Computed values

| compound | symmetry | case | method | near-Fermi-level density of states (DOS, window half-width ≈ 0.4 eV) [states/eV per atom] |
|---|---|---|---|---|
| SrAg<sub>9</sub>Zn<sub>3</sub> | P-1 | neutral vacancy on the Ag sublattice (14-fold site), calculated in a cell of 26 atoms | HSEsol | 0.290 |